formula & space group & system & functional & remark & result \\
\hline
C & Fd-3m & Mg on C's site next to interstitial C, charge -1, spin 1/2, about Cs symmetry, nucleus: C with 4 C at 1.34 to 1.51 Å, part of the defect, 1.34 Å from the atom with the most spin & r2SCAN on HSE06 geometries & in a test radical the isotropic part was over 25% off the all-electron value & isotropic ¹³C hyperfine coupling a -25.3 MHz; axial ¹³C hyperfine coupling b (A∥ = a + 2b) -1.91 MHz \\
SiO$_2$(101) (α-cristobalite, 4.9 single silanols/nm²) & - & band of the antisymmetric Ir-C stretch of CH bonded to two C and Ir (mixed with the skeletal bend at CH bonded to two C and Ir; rock of CH2 bonded to two C; the higher in wavenumber of 2 such; 2 modes per cell) at the reacting site after the step O-H* + Ir(EtCp)(cod) → O-Ir(cod)* + EtCpH (cod = 1,5-cyclooctadiene), 1.6 nm² cell & rev-vdW-DF2 & the product may have lower forms & mean length of the stretching bonds 2.080 Å \\
cubic Y2O3 & Ia-3 & Bi on Y's site, charge -1, spin 1/2, on the Y site with 6 O at a mean 2.28 Å, about C3 symmetry, nucleus: O with 4 Y at 2.25 to 2.33 Å, 4.44 Å from the atom with the most spin, mean of 3 alike & hybrid DFT (HSE06) & this charge is never the stable one & isotropic ¹⁷O hyperfine coupling a -0.85 MHz; axial ¹⁷O hyperfine coupling b (A∥ = a + 2b) -0.24 MHz; quadrupole coupling eQVzz/h of ¹⁷O -0.80 MHz; field-gradient asymmetry η 0.47; net spin on the atom (in its Voronoi cell) 0.002 electrons; net p spin on the atom (in its PAW sphere) 0.001 electrons \\
Si-terminated HfSi(210) (axes b < c < a) step SiN(CH$_3$)$_2$* + H* → HN(CH$_3$)$_2$* + Si* & - & - & harmonic transition-state theory on r2SCAN+rVV10//rev-vdW-DF2 & the same calculation in rev-vdW-DF2 missed its lab check on barriers & log10 of the forward rate constant in s⁻¹ (200 °C, per site at unit coverages) -3.6; log10 of the forward rate constant in s⁻¹ (300 °C, per site at unit coverages) -0.6; log10 of the forward rate constant in s⁻¹ (400 °C, per site at unit coverages) 1.5; log10 of the backward rate constant in s⁻¹ (300 °C, per site at unit coverages) -1.9 \\
zircon-type hafnium silicate & - & W-on-Si substitution & r2SCAN with HSE06 band edges & spin-orbit coupling matters here, and is left out; less sure for a partly filled d or f shell; an unsure finite-size correction; the host's gap may be too narrow & transition level above valence band (-3/-4) 6.17 eV; transition level below conduction band (-3/-4) 1.08 eV \\
Zr-doped 2H-WSe$_2$ (P63/mmc) with 4.17% of W sites substituted (6.7×10²⁰ cm⁻³) & - & bulk layered crystal, periodic array of neutral dopants, at the undoped r2SCAN+rVV10 lattice, no spin-orbit coupling & r2SCAN on r2SCAN+rVV10 geometries & the same calculation in HSE06 missed its lab check & optical effective mass (undoped host with as many holes in rigid bands) 0.869 m_e; unscreened plasma energy (undoped host with as many holes in rigid bands) 1.46 eV \\
SiO$_2$ layer on the (111) surface of silicon & - & Si atom (bonded to 4 O at 1.61 to 1.63 Å; 3.4 Å from the defect's centre; 1.7 Å into the amorphous SiO2 from the interface) at interstitial H (charge -1; 2.4 Å into the amorphous SiO2 from the interface) in a stack & r2SCAN ΔSCF on HSE06 geometries & atoms' shifts narrowly missed their lab check; one small model of the interface; a bond of the stack has broken; the frozen core made Si's shifts 12% too large in test molecules; includes this model's interface dipole & core-level Si 2p binding-energy shift (relative to the mean line inside the Si without the defect) 3.13 eV \\
cassiterite (tin dioxide) & - & complex formed by a Ga-on-Sn substitution and an In-on-Sn substitution, charge -1, spin 1/2, about Cs symmetry & DD-PBE0 on HSE06 geometries & - & net spin on all the Ga atoms -0.01 electrons; net spin on all the In atoms 0.00 electrons; net spin on all the O atoms 1.02 electrons; net spin on all the Sn atoms -0.01 electrons \\
clean InP(110) surface & - & surface P atom (bonded to 3 In, and to C of the adsorbate; 0.3 Å below the adsorbate-free surface's top heavy atom) beside reacted InMe3 (split into C2H6In (on In and P) and CH3 (on P)), coverage 0.68 per nm² & PBEsol ΔSCF on r2SCAN+rVV10 geometries & its lab check passed, but had no case like this; other products may be lower & core-level P 2p3/2 binding energy (from the vacuum level of the adsorbate-free surface, calibrated to one measured line) 134.01 eV; core-level P 2p3/2 binding-energy shift (relative to the substrate's own line) 0.50 eV \\
SnF$_4$ (bulk) & I4/mmm & etch reaction SnF4(s) + 2 HBr(g) → SnF2Br2(g) + 2 HF(g) & RPBE//r2SCAN+rVV10 & only r2SCAN+rVV10 has a lab check's verdict & overall reaction energy per atom removed -0.83 eV \\
amorphous gallium-zinc oxide (5:1 Ga:Zn) & - & Ga atom (bonded to 4 O at 1.83 to 1.91 Å), defect-free, quenched sample 6 & r2SCAN with semicore states & such values missed their lab check; a learned potential made the glass & quadrupole coupling C_Q of ⁷¹Ga -20.1 MHz \\
MFM capacitor at V = 0 (film: Pca21 ZrO$_2$ (001), both electrodes: TiN (111) with Ti termination) & - & 8 cation planes thick, rock-salt TiN strained to fit the film, abrupt single-domain model, polarization counted from cubic fluorite, with 1 O added for each outermost cation at its top interface, polarized toward the top interface & r2SCAN+rVV10 & the same calculation in HSE06 missed its lab check & electron barrier (interface that the polarization points away from) 0.97 eV; electron barrier (interface that the polarization points toward) 1.17 eV; hole barrier (interface that the polarization points away from) 3.49 eV; hole barrier (interface that the polarization points toward) 3.29 eV \\
4H-silicon carbide & P6$_3$mc, hexagonal & complex formed by a P-on-Si substitution and a F interstitial, 4H polytype, charge +1, spin 1/2, on the quasi-cubic site of Si, about C1 symmetry, nucleus: Si with 4 C at 1.86 to 1.90 Å, 1.9 Å from the atom with the most spin & hybrid DFT (HSE06) & this charge is never the stable one; the isotropic part lacks core polarization & principal ²⁹Si hyperfine value (smallest in size) 12.6 MHz; principal ²⁹Si hyperfine value (middle in size) 12.9 MHz; principal ²⁹Si hyperfine value (largest in size) 14.9 MHz \\
HfZrO4 & Pc & Ga on Hf's site next to a vacancy of O, polar orthorhombic phase, Hf and Zr in alternate (001) planes, charge -2, spin 1/2, on the O site with 2 Hf and 1 Zr at a mean 2.11 Å, about C1 symmetry, nucleus: Zr with 7 O at 2.04 to 2.25 Å, 3.52 Å from the atom with the most spin & PBEsol on HSE06 geometries & hardly checked against measurements for such a metal; the orbital term is left out, and may be large; the isotropic part lacks core polarization & axial ⁹¹Zr hyperfine coupling b (A∥ = a + 2b) -0.96 MHz \\
polar orthorhombic (Pca21) HfO2 with Y on 6.25% of the cation sites and compensating vacancies on 1.56% of the O sites & - & (001) film at -1% biaxial strain, one quasi-random Hf30Y2O63 cell, uniform polarization reversal with oxygen crossing the cation planes, through Pbcm & r2SCAN+rVV10 & not checked against measurements & switching barrier 163.5 meV per formula unit; energy of the reversed state relative to the start, with the dopants left in place 2.9 meV per formula unit; spontaneous polarization (half the charge switched along c) 67.0 μC/cm² \\
a-InGaZnO (In:Ga:Zn = 2:1:3) & - & Ga atom (bonded to 4 O; 3.85 Å from the defect) at an O vacancy (charge 0; the missing O was bonded to 2 In and 1 Zn; nearest metals In at 1.7 Å, In at 2.2 Å, Zn at 2.4 Å, In at 3.0 Å and In at 3.1 Å) & DFT (r2SCAN) & such values missed their lab check; a learned potential made the glass & quadrupole coupling C_Q of ⁷¹Ga 11.6 MHz; field-gradient asymmetry η 0.73 \\
cation-codoped polar orthorhombic ZrO$_2$ containing Ba (3.12% of cation sites) and Nb (6.25% of cation sites) & - & stress-free, one quasi-random Zr29Nb2BaO64 cell, uniform polarization reversal with oxygen crossing the cation planes, through Pbcm & DFT-PBEsol & the same calculation in r2SCAN+rVV10 missed its lab check; real films switch at far lower fields & intrinsic coercive field from the path's steepest slope (forward) 14.1 MV/cm; intrinsic coercive field from the path's steepest slope (backward) 14.8 MV/cm \\
the reaction chd* → cyclo[CH2CHCHCHCHCH]* + H* on Ru(0001) precovered with 2.5 acac per nm² & - & 1.59 nm² cell, acac: acetylacetonate, chd: 1,3-cyclohexadiene & rev-vdW-DF2 & this method missed its lab check on clean surfaces' barriers & activation barrier from the adsorbed reactant 0.01 eV \\
protonolysis reaction Al(CH$_3$)$_2$(NH$_2$)(g) + NH$_3$(g) → Al(CH$_3$)(NH$_2$)$_2$(g) + CH$_4$(g) & - & - & r2SCAN-D4//ωB97X-D3(BJ) & the same calculation in ωB97M-V missed its lab check on activation energies & activation enthalpy at 298 K (from separated reactants, singlet path) 18.5 kJ/mol \\
amorphous In-Zn oxide (In:Zn = 1:2) & - & In atom (bonded to 5 O; to 6 O without the defect; 2.56 Å from the defect) at an O vacancy (charge 0; the missing O was bonded to 2 In and 2 Zn; nearest metals Zn at 1.5 Å, Zn at 1.6 Å, In at 2.3 Å, In at 2.6 Å and Zn at 2.9 Å) & DFT (r2SCAN) & such values missed their lab check, which had only other elements; a learned potential made the glass; the sign means little, as η is near 1 & quadrupole coupling C_Q of ¹¹⁵In 159 MHz; field-gradient asymmetry η 0.91 \\
interstitial chlorine in amorphous InGaZnO$_4$ & - & at a site where it rests at charge -1 as a chloride ion, with Cl bonded to Zn at 2.63 Å, In at 2.69 Å, Zn at 2.81 Å, In at 2.96 Å, Fermi level at the conduction band minimum, against ½Cl2 & DD-PBE0 & a learned potential made the glass; not checked against measurements; one site in one model & formation energy (charge -1) -1.21 eV \\
amorphous In-Ga-Zn oxide (In:Ga:Zn = 10:1:1) & - & O atom (neighbours Zn at 2.02 Å (which has 4 O), In at 2.05 Å (5 O), In at 2.12 Å (6 O)), defect-free, quenched sample 6 & r2SCAN ΔSCF & not checked against measurements; a learned potential made the glass & core-level O 1s binding-energy shift (relative to its element's mean in the defect-free film) -0.05 eV \\
cobalt & P6$_3$/mmc, hexagonal & free-standing (0001) slab, 0.79 nm thick,, 4 atomic layers, with 9.6 F atoms/nm² adsorbed in an ordered layer on the top face, 300 K, current along [11-20] & DFT-PBEsol & not checked against measurements; a lower magnetic state may have been missed & ballistic conductance per width (Fermi level shifted by -0.2 eV) 9.03 G₀/nm; ballistic conductance per width (Fermi level shifted by -0.1 eV) 8.78 G₀/nm; ballistic conductance per width (Fermi level shifted by +0.1 eV) 9.96 G₀/nm; ballistic conductance per width (Fermi level shifted by +0.2 eV) 10.3 G₀/nm \\
amorphous gallium-zinc oxide (2:1 Ga:Zn) & - & Zn atom (with a share of the trapped electrons; neighbours O at 2.01, 2.01 and 2.23 Å; nearest metal Ga at 2.49 Å; 1.6 Å from the defect) at an O vacancy (charge 0; the missing O was bonded to 2 Ga and 1 Zn; nearest metals Zn at 1.6 Å, Ga at 1.7 Å, Ga at 2.4 Å, Ga at 3.1 Å and Ga at 3.2 Å) & DFT (r2SCAN) & such values missed their lab check; a learned potential made the glass & quadrupole coupling C_Q of ⁶⁷Zn 24.6 MHz; field-gradient asymmetry η 0.24 \\
Rh(111) with no preadsorbed species & - & band of the skeletal bend at CH bonded to two C and Co (mixed with the antisymmetric Co-C stretch of CH bonded to two C and Co; 2 modes per cell) at the reacting site after the step CoCp(CO)2 → Co(C5H5)(CO)* + CO*, 1.0 nm² cell & DFT-PBEsol & not checked against measurements; the product may have lower forms & infrared intensity (per cell, field normal to the surface) 0.9 km/mol \\
AbC AcB-stacked PtSSe on HfS$_2$, with PtSSe ordered S-Pt-Se from the bottom & - & sites lettered from the bottom, anions in capitals, strained to a common lattice & HSE06-D3(BJ) on r2SCAN+rVV10 geometries & not checked against measurements & electrostatic potential step (vacuum above minus below) 706.6 mV \\
Ga-N bond cleavage of GaCl$_2$(H$_2$O)-NHGa(OH)$_2$(H$_2$O) by aqueous H$_2$O$_2$ on a path conserving the O-O bond of H$_2$O$_2$, with GaCl$_2$(H$_2$O)-NHGa(OH)$_2$(H$_2$O) a cluster model of GaN & - & 3 further explicit waters, etchant at 1 mol/L, a path on which the metal first binds the new group & PBE0-D3(BJ)/SMD//B3LYP-D4 & this method missed its lab check; the change with temperature is unreliable; the metal has fewer neighbors than in many solids, so may react far more easily than its film; the metal may hold too few waters; ωB97M-V's barriers on metals are below measured ones; forms with a further bridge, which can be much lower, were left out & log10 of the Eyring rate per bond in s⁻¹ (80 °C, 1 mol/L of etchant) -0.6 \\
amorphous HfO$_2$ film on amorphous InGaZn$_4$O$_7$ & - & Zn atom (bonded to 3 O at 1.86 to 1.91 Å; 2.9 Å from the defect's centre; 5.9 Å into the amorphous InGaZn4O7 from the interface) at an O vacancy (charge +2; 5.5 Å into the amorphous InGaZn4O7 from the interface) in a stack & r2SCAN ΔSCF on HSE06 geometries & atoms' shifts narrowly missed their lab check; one small model of the interface; includes a wider rearrangement of the stack & core-level Zn 2p binding-energy shift (relative to the mean line inside the amorphous InGaZn4O7 without the defect) 1.10 eV \\
reaction Ni(CH$_2$CHCH$_2$)$_2$* → Ni(CH$_2$CHCH$_2$)(CH$_2$CCH$_2$)* + H* on Ni-terminated δ-Ni$_2$Si(100) (axes b < a < c) precovered with 8.6 SiCl per nm² & - & 1.05 nm² cell & rev-vdW-DF2 & the layer has a lower arrangement that the search missed; the surface itself rearranges; the layer rearranges into a higher form than its reference, and a lower one may exist; the barrier may be too low, as DFT didn't follow the whole path & C-H distance in the transition state (breaking bond) 1.54 Å; magnitude of the transition state's imaginary frequency (rigid slab) 228 cm-1; zero-point correction to the forward barrier -0.15 eV \\
β-Si$_3$N$_4$(0001) slab with 6.0 NH$_2$ and 6.0 NH surface sites per nm² & - & reaction N-GaMe2* + N2H4 → N-GaMe(NHNH2)* + CH4 (co-reactant's ligand exchange; following N-H* + GaMe3 → N-GaMe2* + CH4; the grafted Ga is bonded to one N and one NH2 of the surface), 1.50 nm² cell & r2SCAN+rVV10 & - & zero-point correction to the activation barrier (from the adsorbed state) -0.15 eV; zero-point correction to the transition-state energy (relative to the separated reactants) -0.12 eV; zero-point correction to the adsorption energy before reaction 0.02 eV; zero-point correction to the reaction energy (from the separated reactants to the separated products) -0.04 eV \\
α-Al2O3 & R-3c & Y on Al's site next to Zn on Al's site, charge 0, spin 1/2, about C1 symmetry, nucleus: Al with 6 O at 1.82 to 1.98 Å, 1.98 Å from the atom with the most spin & PBEsol on HSE06 geometries & the isotropic part lacks core polarization & isotropic ²⁷Al hyperfine coupling a -11.1 MHz; axial ²⁷Al hyperfine coupling b (A∥ = a + 2b) 0.52 MHz \\
tantalum & P4$_2$/mnm, tetragonal & B interstitial, most stable site, B next to 7 Ta, B taken from α-rhombohedral B & r2SCAN+rVV10 on rescaled r2SCAN geometries & the same calculation in r2SCAN missed its lab check on heats of solution & solution energy (without zero-point energy) -0.43 eV \\